{"compound": "OH-terminated α-cristobalite SiO₂(101) with 4.9 OH nm⁻² as single silanols", "system": "reaction O-SiH3* + tBuOH → O-SiH2(OtBu)* + H2 (co-reactant's ligand exchange; following O-H* + SiH3(NiPr2) → O-SiH3* + HNiPr2; the grafted Si is bonded to one O of the surface), lateral cell size 1.63 nm²", "method": "transition-state theory on rev-vdW-DF2//r²SCAN+rVV10", "remark": "r2SCAN+rVV10 missed its lab check on barriers; a higher saddle may lie on the way", "log10(kf/s⁻¹) at 100 °C starting from the adsorbed pre-reaction complex": -7.5, "log10(kf/s⁻¹) at 200 °C starting from the adsorbed pre-reaction complex": -3.6, "log10(kf/s⁻¹) at 300 °C starting from the adsorbed pre-reaction complex": -1.1, "log10(kf/s⁻¹) at 400 °C starting from the adsorbed pre-reaction complex": 0.7}